First-principles data

transition-state theory on rev-vdW-DF2//r2SCAN+rVV10 (no better than guessing on published processes) gives the initial uptake of MoF6 with no inhibitor on clean Rh(111) vs. a-Si₃N₄ bearing 4.3 NH₂/nm² and 4.3 NH/nm² (p_precursor = 10 Pa) (remark: this method missed its lab check on sticking probabilities; first steps on ideal surfaces, not a film's selectivity; one patch of a glass that a learned potential made; the limits are for a further step that takes 1 s or no time; the slab has a lower form; this approach missed its lab check on selectivity) a lower limit of log10 of the uptake rate on Rh(111) over that on Si3N4 (250 °C) of -9.0, a lower limit of log10 of the uptake rate on Rh(111) over that on Si3N4 (400 °C) of -9.4, a lower limit of log10 of the uptake rate on Rh(111) over that on Si3N4 (550 °C) of -9.6, a upper limit of log10 of the uptake rate on Rh(111) over that on Si3N4 (250 °C) of 1.8, a upper limit of log10 of the uptake rate on Rh(111) over that on Si3N4 (400 °C) of 1.9 and a upper limit of log10 of the uptake rate on Rh(111) over that on Si3N4 (550 °C) of 1.9.